According to r2SCAN meta-GGA, a neutral O-site vacancy in rutile-type ruthenium dioxide (24-atom cell, Ru-rich) has a defect formation energy of 2.2 eV. According to GGA-PBEsol, a neutral O-site vacancy (site 3 of 6) in MgZnO2 (magnesium zinc oxide) (space group Cm, no. 8) (36-atom cell, from the pure elements) has a defect formation energy of 4.3 eV. At the SevenNet-0 (machine-learned potential) level, a neutral Si-site vacancy (site 4 of 4) in SnGe7Si4 (space group P3m1, no. 156) (36-atom cell, from the pure elements) shows a defect formation energy of 1.2 eV. At the GGA-PBEsol level, the neutral Li interstitial in HfZrSe2Te2 (space group P3m1, no. 156) (24-atom cell, from the pure elements) (remark: doubtful: it includes the strain energy of another functional's geometry) shows a defect formation energy of -1.4 eV.